Sc₄RhPt₂Pd (R3̄m, No. 166), Ni_Pt center, sublattice concentration 1/8; PET-OMat-S (machine-learned potential); substitution energy: 1.56 eV
YMnCrSi₂ (I4̄m2, No. 119), Fe_Mn center, sublattice concentration 1/5; HSE06 (remark: doubtful: the run may have ended in a false, metastable or unconverged electronic or spin state); density of states within about 0.4 eV of the Fermi level: 0.254 states/eV per atom; spin polarisation near the Fermi level: -3.11 %; net spin moment of the cell: 1.534 μB
titanium(II) sulfide (TiS) (P6̄m2, No. 187); WC; density of states within about 0.4 eV of the Fermi level: 0.351 states/eV per atom
BaPtGa₂ (R3̄m, No. 166); r2SCAN+SOC; density of states within about 0.2 eV of the Fermi level: 0.736 states/eV per atom; mean Fermi velocity: 4.533 10⁵ m/s
InGa₂Al₂P₅ (Cm, No. 8); PBEsol; calculated widest gap near the Fermi level: 1.412 eV; calculated gap between filled and empty levels: 1.412 eV
ZrIn₂Al (I4/mmm, No. 139); PET-OMat-S (machine-learned potential); bulk modulus: 84 GPa
Ti3TaMo8 (Immm); PBEsol; elastic Debye temperature: 426.0 K
Ti3Al7 (C2/m), (110) surface, 15.0 Å film; HSE06; calculated band gap: 0.00 eV
α-zirconium nitride chloride, two-dimensional (2D) nanosheet, 3 ML; CHGNet 0.3.0+D3(BJ) (machine-learned potential); cleavage energy: 0.17 J/m²
L12 VPd₃, Bi_V center, sublattice concentration 1/8; r2SCAN (remark: not the ground state; doubtful); substitution energy: -0.17 eV
Pb₂UCoO₆ (Fm3̄m, No. 225); PBEsol (remark: doubtful); volume: 13.5 Å³ per atom
(0 1 0)-oriented La₂PdGe₂ surface (C2/m, No. 12), 4.4 Å thin film; vdW-DF3-opt1; calculated band gap: 0.00 eV
In₅AlAs₂Sb₄ (Pm, No. 6); LDA; calculated gap between filled and empty levels: 0.000 eV
La₂NiCuGe₄ (C2, No. 5), Pb_Ge center (site 2 of 4), sublattice concentration 1/16; HSE06; density of states within about 0.4 eV of the Fermi level: 0.263 states/eV per atom
SrMg₂Sn₂ (P4/nmm, No. 129), V_Mg⁰ center (4-fold site), supercell of 30 atoms; r2SCAN; mean outward shift of the defect site's first shell of neighbours: -0.048 Å; largest shift of a host atom: 0.233 Å
Ba2CdPoO6 (Fm-3m), P substituting for Po, 1 in 4; TASK; net spin moment of the cell: 1.047 μB; largest spin moment on one atom: 0.169 μB
MgPtAl (Pnma), neutral Al interstitial, 24-atom cell, from the pure elements; PBEsol; formation energy: 1.77 eV
KZnP, (112̄0) slab, ~10 Å thick, indexed on the ordered crystal's axes, outermost K replaced by Cs; SCAN+rVV10; calculated band gap: 1.49 eV
(1 0 0)-oriented Ti₂Ga₅ surface (P4/mbm, No. 127), 4.5 Å thin film; PBEsol+DMFT; largest lasting moment of a d shell in the paramagnet: 0.556 μB; largest instantaneous moment of a d shell: 1.730 μB; mass enhancement of the quasiparticles: 1.328
Hf₃TiTe₈ (R3̄m, No. 166), two-dimensional (2D) nanosheet, 3 ML; HISS (remark: doubtful); density of states within about 0.2 eV of the Fermi level: 0.084 states/eV per atom
ScHfRuCo (P4mm, No. 99); MACE-MPA-0 (machine-learned potential); elastic constant C44: 56.15 GPa; Poisson's ratio (Hill average): 0.285; longitudinal speed of sound in a polycrystal: 4.957 km/s; transverse speed of sound in a polycrystal: 2.716 km/s; elastic Debye temperature: 356.0 K
LaRhSi₂ (Cmcm, No. 63); PBEsol; density of states within about 0.2 eV of the Fermi level: 0.524 states/eV per atom; shear modulus (Hill average): 53.42 GPa; Young's modulus (Hill average): 140.4 GPa; Poisson's ratio (Hill average): 0.314; longitudinal speed of sound in a polycrystal: 5.472 km/s; transverse speed of sound in a polycrystal: 2.851 km/s
(112̄0)-oriented Ca₂AsI surface (R3̄m, No. 166), 8.7 Å thin film; HSE06; mean distance to the nearest neighbour: 2.933 Å; distance between the film's outermost nuclei: 6.680 Å; shortest distance between two atoms: 2.806 Å
(1 0 0)-oriented LaIrRhSb₂ surface (P4/nmm, No. 129), 4.6 Å thin film; r2SCAN; surface energy: 0.74 J/m²
Cd₄Zn₂Se₅Te (Cm, No. 8); PET-MAD-S 1.6 (machine-learned potential); formation energy: -0.75 eV per atom
(112̄0)-oriented HgGa₄As₄S surface (R3m, No. 160), 6.0 Å thin film; r2SCAN; ionization energy: 5.46 eV
TaVCdBr₆ (Cm, No. 8); HSE06+D3(BJ); calculated band gap: 0.00 eV
Cu₂InAlO₄ (Imm2, No. 44), Ge_Al center, sublattice concentration 1/4; PBEsol; calculated widest gap near the Fermi level: 0.329 eV; calculated gap between filled and empty levels: 0.000 eV
ScZnSn (Pnma), neutral Zn vacancy, 24-atom cell; HSEsol; density of states within about 0.4 eV of the Fermi level: 0.411 states/eV per atom
Ti₄Rh₄AsP₃ (P4̄3m, No. 215); PBEsol; shear modulus (Hill average): 63.49 GPa; Young's modulus (Hill average): 170.9 GPa; highest zone-centre vibration of the computed cell: 346.0 cm⁻¹; energy of mixing from TiRhAs and TiRhP in the F-43m structure: 4.051 meV/atom; Poisson's ratio (Hill average): 0.346; longitudinal speed of sound in a polycrystal: 6.287 km/s
InAlGa₂P₃Sb (Pm, No. 6); GAM; bulk modulus: 61 GPa
(1 1 0)-oriented PdAu₃Al surface (C2/m, No. 12), 11.4 Å thin film; r2SCAN+D3(BJ)-ATM; density of states within about 0.2 eV of the Fermi level: 0.297 states/eV per atom